Computed values

tetragonal Ca2GeSiN4 [I-4], antisite Ge on the Si sublattice, equilibrated with the crystal's decomposition phases by r2SCAN with HSE06 band edges (remark: further charges may be stable) -> formation energy with Fermi level at valence band top (charge +1) 0.15 eV, formation energy with Fermi level at valence band top (charge 0) 0.00 eV
monoclinic Ti3O3N2 [Cm], Mn-on-Ti substitution, Wyckoff position 2a at (0.73, 0, 0.89), chemical potentials set by the host's decomposition phases by r2SCAN with HSE06 band edges (remark: further charges may be stable) -> formation energy with Fermi level at valence band top (charge +3) -1.71 eV, formation energy with Fermi level at valence band top (charge +2) -0.86 eV, formation energy with Fermi level at valence band top (charge +1) -0.19 eV, formation energy with Fermi level at valence band top (charge 0) 1.02 eV
Ba2LaNbO6 [C2/m], Cr on Nb's site, in the growth that favours it most by r2SCAN with HSE06 band edges -> formation energy with Fermi level at valence band top (charge +1) 0.12 eV, formation energy with Fermi level at valence band top (charge 0) 1.63 eV, formation energy with Fermi level at valence band top (charge -1) 3.64 eV, formation energy with Fermi level at valence band top (charge -2) 6.28 eV
rhombohedral GaAlF6 [R-3], vanadium-on-Ga substitution, under the most favorable growth conditions for the defect by r2SCAN with HSE06 band edges -> formation energy with Fermi level at valence band top (charge +2) -6.08 eV, formation energy with Fermi level at valence band top (charge +1) -3.97 eV, formation energy with Fermi level at valence band top (charge 0) 0.07 eV, formation energy with Fermi level at valence band top (charge -1) 7.42 eV
ZnO (zinc monoxide), Cl-on-O substitution, under the most favorable growth conditions for the defect by r2SCAN with HSE06 band edges (remark: further charges may be stable) -> formation energy with Fermi level at valence band top (charge 0) 0.73 eV
calcium metagermanate perovskite [Pnma], Cl-on-O substitution, 4c site at fractional coordinates (0.49, 0.25, 0.57), growth optimized for forming this defect by r2SCAN with HSE06 band edges (remark: further charges may be stable) -> formation energy with Fermi level at valence band top (charge +1) 0.42 eV
layered perovskite Ca3Ti2O7, Al-on-Ti substitution, under the most favorable growth conditions for the defect by r2SCAN with HSE06 band edges -> formation energy with Fermi level at valence band top (charge 0) 1.28 eV
hexagonal YInO3 (yttrium indate) [P63cm], antisite In on the Y sublattice, 4b position, (x, y, z) = (1/3, 2/3, 0.04), growth chemical potentials giving the defect its lowest E_form by r2SCAN with HSE06 band edges -> formation energy with Fermi level at valence band top (charge +2) -0.14 eV, formation energy with Fermi level at valence band top (charge +1) -0.03 eV, formation energy with Fermi level at valence band top (charge 0) 0.58 eV
monoclinic Cs3Pr2PmS6 [C2/m], Mn-on-Pm substitution, under the most favorable growth conditions for the defect by r2SCAN+rVV10 with HSE06 band edges -> formation energy with Fermi level at valence band top (charge +4) 0.51 eV, formation energy with Fermi level at valence band top (charge +3) -0.10 eV, formation energy with Fermi level at valence band top (charge +2) 0.45 eV, formation energy with Fermi level at valence band top (charge +1) 0.52 eV
CeHf3O8 [P1], Hf vacancy, site 1a at 0.48 0.51 0.95, in the growth that favours it most by r2SCAN with HSE06 band edges -> formation energy with Fermi level at valence band top (charge +4) 2.44 eV
cubic Ga4AsP3 [P-43m], As self-interstitial, under the most favorable growth conditions for the defect by r2SCAN with HSE06 band edges -> formation energy with Fermi level at valence band top (charge -1) 4.98 eV
BaNbSbO6 [P-31c], Cr on Nb's site, in the growth that favours it most by r2SCAN with HSE06 band edges -> formation energy with Fermi level at valence band top (charge +1) -0.20 eV, formation energy with Fermi level at valence band top (charge 0) 1.23 eV, formation energy with Fermi level at valence band top (charge -1) 3.70 eV, formation energy with Fermi level at valence band top (charge -2) 7.33 eV
Ba2ZrTiO6 [Fm-3m], Ti on Zr's site, in the growth that favours it most by r2SCAN with HSE06 band edges (remark: further charges may be stable) -> formation energy with Fermi level at valence band top (charge 0) 0.24 eV
As2O5 [P212121], Mn on As's site, site 4a at 0.12 0.03 0.28, in equilibrium with the phases into which the crystal would decompose by r2SCAN with HSE06 band edges -> formation energy with Fermi level at valence band top (charge +2) 0.23 eV, formation energy with Fermi level at valence band top (charge +1) 0.84 eV
monoclinic Ca2Ti3O8 [C2/m], Nb-on-Ti substitution, 4h site at (0, 0.27, 0.5), under the most favorable growth conditions for the defect by r2SCAN with HSE06 band edges (remark: further charges may be stable) -> formation energy with Fermi level at valence band top (charge +1) -3.50 eV, formation energy with Fermi level at valence band top (charge 0) 0.21 eV
CsSbF6 [R-3], Ge on Sb's site, in the growth that favours it most by r2SCAN with HSE06 band edges (remark: further charges may be stable) -> formation energy with Fermi level at valence band top (charge 0) 0.29 eV
tetragonal La2Ag2O2TeSe [P4mm], F-on-O substitution, under the most favorable growth conditions for the defect by r2SCAN with HSE06 band edges -> formation energy with Fermi level at valence band top (charge +1) -0.44 eV
HfO2 [Pca21], interstitial Na, in the growth that favours it most by r2SCAN with HSE06 band edges (remark: further charges may be stable) -> formation energy with Fermi level at valence band top (charge +1) -0.56 eV
Ruddlesden–Popper Ba3Zr2O7, antisite Ba on the Zr sublattice, under the most favorable growth conditions for the defect by r2SCAN with HSE06 band edges (remark: further charges may be stable) -> formation energy with Fermi level at valence band top (charge 0) 4.25 eV, formation energy with Fermi level at valence band top (charge -2) 7.43 eV
monoclinic ZrO2 [P21/c], Pt on Zr's site, in the growth that favours it most by r2SCAN with HSE06 band edges -> formation energy with Fermi level at valence band top (charge +2) -0.01 eV, formation energy with Fermi level at valence band top (charge +1) 0.40 eV
orthorhombic BaAgP3O9 [P212121], C-on-O substitution, 4a position (0.08, 0.4, 0.77), optimal growth conditions for forming this defect by r2SCAN with HSE06 band edges -> formation energy with Fermi level at valence band top (charge -1) 6.99 eV
Mg2GeO4 [Pnma], Sb on Ge's site, in the growth that favours it most by r2SCAN with HSE06 band edges -> formation energy with Fermi level at valence band top (charge +1) -1.36 eV, formation energy with Fermi level at valence band top (charge 0) 2.28 eV, formation energy with Fermi level at valence band top (charge -1) 6.65 eV
rhombohedral SrZr4(AsO4)6 [R-3], Nb-on-Zr substitution, 6c site at fractional coordinates (0, 0, 0.36), growth optimized for forming this defect by r2SCAN with HSE06 band edges -> formation energy with Fermi level at valence band top (charge +1) -2.91 eV, formation energy with Fermi level at valence band top (charge 0) 1.59 eV, formation energy with Fermi level at valence band top (charge -1) 5.09 eV, formation energy with Fermi level at valence band top (charge -2) 10.51 eV, formation energy with Fermi level at valence band top (charge -3) 14.70 eV
K2Ge(IO3)6 [R-3], interstitial O, in equilibrium with the phases into which the crystal would decompose by r2SCAN with HSE06 band edges -> formation energy with Fermi level at valence band top (charge +3) -1.39 eV, formation energy with Fermi level at valence band top (charge +2) -0.84 eV, formation energy with Fermi level at valence band top (charge +1) 0.31 eV